crystal  space group  system  method  remark  result
tetragonal PbTiO3  P4mm  +2.4% biaxial strain in the (001) plane  PBEsol+U  -  energy relative to the unstrained cell 10.55 meV/atom; mean in-plane stress, positive in tension 5.836 GPa
WMo$_3$S$_3$Se$_5$  P3m1  ε$_{biax}$ = +1.5% in the (0001) plane  PET-MAD-S 1.6+D3(BJ) (machine-learned potential)  -  energy relative to the unstrained cell 6.090 meV/atom; mean in-plane stress, positive in tension 3.213 GPa
BeSO$_4$  I$\bar{4}$  -2% uniaxial deformation along [110]  PBEsol  -  energy relative to the unstrained cell 1.177 meV/atom; uniaxial stress, positive in tension -1.063 GPa
CSi$_7$  R3  ε$_{biax}$ = +0.8% in the (0001) plane  Tersoff (force field)  -  energy relative to the unstrained cell 1.179 meV/atom; mean in-plane stress, positive in tension 1.514 GPa
TlInSSe  P4/mmm  ε$_{biax}$ = +1.2% in the (100) plane  PET-MAD-S 1.6 (machine-learned potential)  -  energy relative to the unstrained cell 1.703 meV/atom; mean in-plane stress, positive in tension 0.902 GPa
NbMoN$_2$  Imm2  ε$_{biax}$ = +1.5% in the (001) plane  MACE-MPA-0 (machine-learned potential)  -  energy relative to the unstrained cell 9.718 meV/atom; mean in-plane stress, positive in tension 9.700 GPa
Cu$_4$InGa$_3$O$_8$  C2/m  ε$_{biax}$ = -1.6% in the (001) plane  LDA  -  energy relative to the unstrained cell 5.187 meV/atom; mean in-plane stress, positive in tension -4.480 GPa
SrNbSbS$_6$  P312  +1.5% uniaxial deformation along [0001]  MACE-MPA-0 (machine-learned potential)  -  energy relative to the unstrained cell 0.515 meV/atom; uniaxial stress, positive in tension 0.425 GPa
Si$_2$CGe  Pmn2$_1$  ε$_{biax}$ = -2.25% in the (001) plane  PBE  doubtful  energy relative to the unstrained cell 10.29 meV/atom
GaAlP$_2$  Pmc2$_1$  +2.4% uniaxial deformation along [001]  GFN1-xTB (tight binding)  -  energy relative to the unstrained cell 5.012 meV/atom; uniaxial stress, positive in tension 3.019 GPa
Ge$_2$CO$_2$  I$\bar{4}$m2  ε$_{biax}$ = +0.5% in the (001) plane  PBE+D3  -  energy relative to the unstrained cell 0.515 meV/atom; mean in-plane stress, positive in tension 1.328 GPa
SiO$_2$  Ima2  ε$_{biax}$ = -3.6% in the (001) plane, all other strains zero  Tersoff (force field)  -  energy relative to the unstrained cell 25.28 meV/atom; mean in-plane stress, positive in tension -6.321 GPa
beryllium mercury zinc telluride BeHgZn2Te4  C2  under biaxial strain of +2.4% in the (001) plane  SevenNet-0 (machine-learned potential)  -  energy relative to the unstrained cell 7.118 meV/atom; mean in-plane stress, positive in tension 1.619 GPa
WCoCuAl  P4mm  -1% uniaxial deformation along [100]  MACE-MPA-0 (machine-learned potential)  -  energy relative to the unstrained cell 0.700 meV/atom; uniaxial stress, positive in tension -1.750 GPa
Cs$_3$Bi$_2$Br$_9$ perovskite  -  +4.5% [1$\bar{1}$00] uniaxial strain, lateral dimensions fixed  PET-MAD-S 1.6 (machine-learned potential)  -  energy relative to the unstrained cell 3.987 meV/atom; uniaxial stress, positive in tension 0.686 GPa
TiSiO4  C2  +1% biaxial strain in the (001) plane  PET-OMat-S (machine-learned potential)  -  energy relative to the unstrained cell 2.038 meV/atom; mean in-plane stress, positive in tension 1.570 GPa
In$_2$TeS  Fmmm  +1.6% [001] uniaxial strain, lateral dimensions fixed  PET-MAD-S 1.6 (machine-learned potential)  -  energy relative to the unstrained cell 0.774 meV/atom; uniaxial stress, positive in tension 0.506 GPa
Cd$_2$SeTe  P3m1  ε$_{biax}$ = +0.75% in the (0001) plane  bond-order (force field)  -  energy relative to the unstrained cell 0.955 meV/atom; mean in-plane stress, positive in tension 0.642 GPa
WMo$_2$Al  Ama2  +2.4% uniaxial deformation along [001]  MACE-MPA-0 (machine-learned potential)  -  energy relative to the unstrained cell 7.496 meV/atom; uniaxial stress, positive in tension 6.350 GPa
InGa$_3$N$_4$  P3m1  -2.4% [0001] uniaxial strain, lateral dimensions fixed  GFN1-xTB (tight binding)  -  energy relative to the unstrained cell 4.828 meV/atom; uniaxial stress, positive in tension -4.730 GPa
Ti2Si2N4SO  Cm  -0.5% biaxial strain in the (001) plane  PBE  -  energy relative to the unstrained cell 0.726 meV/atom; mean in-plane stress, positive in tension -1.526 GPa
GeSc$_2$Se$_2$Te$_2$  Imm2  +0.5% uniaxial deformation along [010]  PBEsol  -  energy relative to the unstrained cell 0.221 meV/atom; uniaxial stress, positive in tension 0.729 GPa
CrFeB$_2$  I4$_1$md  +2% uniaxial deformation along [110]  SevenNet-l3i5 (machine-learned potential)  -  energy relative to the unstrained cell 3.509 meV/atom; uniaxial stress, positive in tension 6.630 GPa
Si$_3$Ge$_2$Sn  P3m1  ε$_{biax}$ = +1% in the (0001) plane  r²SCAN  -  energy relative to the unstrained cell 2.405 meV/atom; mean in-plane stress, positive in tension 1.729 GPa